According to PBEsol (partly with r2SCAN force constants) + T-matrix and Boltzmann transport, Mg-site Al (Al_{Mg}) in MgO (magnesia) (net charge +1 per defect, number density 1 x 10^20/cm^3, scattering by free charge carriers excluded) (remark: the same calculation in r2SCAN missed its lab check on dopants that give free carriers; the defect's scattering is probably a little low) has a mean phonon-defect scattering rate (2 THz) of 0.069 ns⁻¹, a mean phonon-defect scattering rate (3 THz) of 0.34 ns⁻¹, a mean phonon-defect scattering rate (4 THz) of 1.2 ns⁻¹, a mean phonon-defect scattering rate (6 THz) of 17 ns⁻¹, a mean phonon-defect scattering rate (8 THz) of 62 ns⁻¹ and a mean phonon-defect scattering rate (12 THz) of 70 ns⁻¹.

At the rev-vdW-DF2//r2SCAN+rVV10 level, the removal of one surface atom as SiCl(g) on initially bare Si(100), with buckled dimers (p(2×2)), after adsorbing 0.8 HCl per nm² (1.18 nm² cell) (remark: not checked against measurements; an upper bound) shows a removal energy (at the easiest site found, with any ligands taken from the surface) of 6.08 eV.

According to r2SCAN, an H atom (of a hydroxyl; nearest O at 0.979 and 2.11 Å; its O has Zn at 2.00 Å (which has 4 O), Zn at 2.15 Å (4 O), In at 2.18 Å (6 O)) at interstitial H (charge +1; as a hydroxyl; nearest metals Zn at 2.5 Å, Zn at 2.5 Å, In at 2.6 Å, Zn at 2.7 Å and Ga at 3.1 Å) in am-InGaZnO4 (remark: such values missed their lab check, which had only other elements; a learned potential made the glass; includes a lasting rearrangement of the glass) has a quadrupole coupling C_Q of ²H of 0.257 MHz and a field-gradient asymmetry η of 0.07.

At the r2SCAN on r2SCAN+rVV10 geometries level, reacted AlMe3 (split into CH3Al (on Co and Si) and 2 × CH3 (on Si)) on clean CoSi2(111) with the surface stacking sequence Si/Co/Si (surface coverage 0.91 nm⁻²) (remark: other products may be lower) shows a work function with the adsorbate of 4.73 eV.

At the r2SCAN+rVV10 level, the P21/c monoclinic phase of Hf0.5Zr0.5O2 with La dopants at 12.5% of cation sites and charge-neutralizing O vacancies at 3.12% of sites (coherent with the (001) plane of the polar phase at -2% biaxial strain, in its own most stable orientation, one SQS supercell (Hf14Zr14La4O62)) shows a mean Bader charge of La of 2.14 e, a mean Bader charge of Hf of 2.70 e, a mean Bader charge of Zr of 2.67 e and a mean Bader charge of O of -1.35 e.

According to r2SCAN+rVV10, an O atom (in HO2; bonded to O, and to 2 Zr of the surface; accepting an H bond from O) of reacted H2O2 (split into HO2 (on Zr) and H (on O)) on hydroxylated monoclinic ZrO2(-111), with 4.5 bridging OH per nm² (coverage 0.75 per nm²) (remark: other products may be lower) has a bond length O-O of 1.48 Å, a shortest bond length O-Zr (to the surface) of 2.24 Å, a longest bond length O-Zr (to the surface) of 2.77 Å, a hydrogen-bond length from H to its acceptor (accepted from O) of 1.73 Å and a height above the adsorbate-free surface's top heavy atom of -0.1 Å.

At the r2SCAN+rVV10//rev-vdW-DF2 level, F atom transfer from adsorbed PF3 to the Al-terminated RuAl(100) surface, leaving PF2* (remark: not checked against measurements; an adsorbate has partly split) shows a reaction energy (each species adsorbed separately) of -0.51 eV.

At the r2SCAN+rVV10 level, monoclinic (P21/c) Hf0.5Zr0.5O2 with Sm on 12.5% of the cation sites and compensating vacancies on 3.12% of the O sites (stress-free, one quasi-random Hf14Zr14Sm4O62 cell) shows a mean Born effective charge of Sm of 4.05 e, a mean Born effective charge of Hf of 5.13 e, a mean Born effective charge of Zr of 5.19 e and a mean Born effective charge of O of -2.59 e.

At the LAK on r2SCAN geometries level, an O atom (bonded to 4 In; 3.23 Å from the defect) at an O vacancy (charge 0; the missing O was bonded to 2 In and 1 Ga; nearest metals Ga at 1.6 Å, In at 2.0 Å, In at 2.6 Å, In at 2.9 Å and In at 3.7 Å) in a-In-Ga-O (cation ratio In:Ga = 3:1) (remark: such values missed their lab check; a learned potential made the glass) shows a quadrupole coupling C_Q of ¹⁷O of 3.27 MHz.

At the r2SCAN with semicore states level, an O atom (bonded to 2 In and 2 Ga at 1.88 to 2.38 Å) in amorphous In-Ga oxide (In:Ga = 2:1) (defect-free, quenched sample 1) (remark: such values missed their lab check; a learned potential made the glass) shows a quadrupole coupling C_Q of ¹⁷O of -2.08 MHz.

At the RPBE level, Be on Ni's site in MnP-type NiSi [Pnma] (remark: not checked against measurements) shows a relaxation volume of -0.4 Å³, a slope of the formation energy with tensile biaxial strain in the (001) plane of -30 meV/% and a slope of the formation energy with tensile strain under uniaxial stress along [100] of 19 meV/%.

At the CCSD(T)//ωB97X-D3(BJ) level, the CFClBr + F⁺ + 2e⁻ channel in the electron ionization of gas-phase CF2ClBr shows a thermochemical threshold energy at 0 K of 22.19 eV.